Simulation summary

crystal & space group & case & functional & computed band gap [eV] \\
\hline
Fe2Co2Pd & I4/mmm & (110) surface, 7.9 Å film & r2SCAN & 0.00 \\